1. Al$_2$NP in Pmn2$_1$: GGA-PBEsol E$_f$ -0.79 eV per atom
2. La2Pd3IrPb4 in P4mm: AM05 (remark: doubtful: it includes the strain energy of another functional's geometry) E$_f$ -0.40 eV per atom